Calculated properties

Within ωB97M-V//r2SCAN+rVV10, dicobalt hexacarbonyl tert-butylacetylene adsorbed on fluorinated bixbyite Y2O3(111), with 3.1 bridging F per nm² (coverage 0.52 per nm², intact) (remark: not checked against measurements; a bond of the surface opens) is found to have an adsorbate binding energy E$_b$ (more negative = stronger binding) of -1.39 eV.

An O atom (bonded to 1 In and 2 Ga; 3.47 Å from the defect) at an O vacancy holding two H (charge 0; as two H on metals; the missing O was bonded to 1 In and 2 Ga; nearest metals Ga at 1.8 Å, In at 2.2 Å, Ga at 2.4 Å, Ga at 3.4 Å and Ga at 3.8 Å) in amorphous oxide with a metal composition of In:Ga:Zn = 2:3:1 was studied in r2SCAN (remark: such values missed their lab check; a learned potential made the glass), where its ¹⁷O quadrupole coupling constant (C_Q) equals 4.97 MHz and its asymmetry parameter of the nuclear quadrupole interaction equals 0.48.

C on O's site next to C on O's site in HfZrO4 [Pc] (an ordered alloy, in its lowest form at each charge) was studied in r2SCAN (remark: not checked against measurements), where its P$_{min}$ (q = +2, E$_F$ at VBM), lowest principal value of the elastic dipole tensor P$_{ij}$ (P > 0 for expansion) equals 3.9 eV, its middle of the three eigenvalues of the elastic dipole P, charge state q = +2, Fermi level pinned at the VBM, P > 0 for expansion equals 6.3 eV and its P$_1$ in the +2 charge state for E$_F$ = E$_v$ (elastic dipole principal values ordered P$_1$ ≥ P$_2$ ≥ P$_3$, positive for dilatation of the crystal) equals 20.2 eV.

Within r2SCAN, an ordered alloy with Si on 1 of 16 Ru sites in Ru [P63/mmc] (neutral Ru15Si cell of symmetry P-6m2, in tension along [0001], other stresses relaxed) (remark: run without spin, though a magnetic state lies lower at the highest stress) is found to have a volume strain ε$_V$ in tension at ε = 11.2% of 6.3 %, a volume strain ε$_V$ in tension at ε = 12.5% of 7.1 % and a volume strain ε$_V$ in tension at ε = 15% of 8.4 %.

A Ga atom (bonded to 4 O; 2.82 Å from the defect) at interstitial H (charge -1; as H on metal; nearest metals Ga at 1.5 Å, Ga at 2.7 Å, Ga at 2.8 Å, Ga at 3.2 Å and Zn at 3.4 Å) in non-crystalline Ga-Zn oxide of metal composition Ga:Zn = 5:1 was studied in r2SCAN (remark: such values missed their lab check; a learned potential made the glass; usually not the lowest form at this charge), where its ⁷¹Ga quadrupolar coupling constant C_Q equals -8.0 MHz and its asymmetry parameter of the nuclear quadrupole interaction equals 0.58.

Within RPBE//rev-vdW-DF2, HCOOH* dissociating to HCO* + OH* on Ir(211) carrying 1.6 preadsorbed (Cp) per square nanometre (1.82 nm² cell) (remark: any barrier to entering the layer is left out) is found to have a transition-state energy referenced to the vapor-phase reactant of 0.31 eV.

gaseous Rh(NH3)⁻ (triplet, in loosely held pieces, anion of: amminerhodium) was studied in ωB97X-D3(BJ), where its Hirshfeld charge on Rh equals -0.86 e and its Hirshfeld N$_α$ − N$_β$ for the Rh atom equals 2.00.

Within binary-encounter-Bethe (BEB) theory on G0W0 levels//ωB97X-D3(BJ), gaseous GeHMe3 (name: trimethylgermane) (remark: not checked against measurements) is found to have a σ$_{ion}$ (total, electron impact, 100 eV) of 13.2 Å², a σ$_{ion}$ (total, electron impact, 200 eV) of 10.1 Å², a σ$_{ion}$ (total, electron impact, 500 eV) of 5.74 Å² and a σ$_{ion}$ (total, electron impact, 1000 eV) of 3.44 Å².